[ωB97X-D3(BJ)] gas-phase ligand-exchange reaction TaF5 + BBr3 → TaBrF4 + BBr2F: reacting Ta-F bond length in reactant 1 = 1.85 Å, first-reactant Mayer bond order for the Ta–F bond that undergoes reaction = 1.07, Ta Hirshfeld charge (first reactant) = 1.04 e, length of the reacting B–Br bond in the second reactant = 1.89 Å, Mayer bond order of the second reactant's reacting boron–bromine bond = 1.38, charge on the boron centre in the second reactant by Hirshfeld partitioning = 0.09 e
[ωB97X-D3(BJ)] pre-reaction complex of the gas-phase ligand exchange TaH3F2 + AlH3 → TaH4F + AlH2F, multiplicity: singlet: interatomic distance R(Ta-F) for the bond cleaved during the reaction = 1.86 Å, Mayer bond index of the Ta-F bond that the reaction cleaves = 1.07, interatomic distance R(Al-H) for the bond cleaved during the reaction = 1.70 Å, Mayer bond index of the Al-H bond that the reaction cleaves = 0.44, Ta-H bond distance (bond that forms during the reaction) = 1.92 Å, Ta-H MBO (bond formed on reaction) = 0.50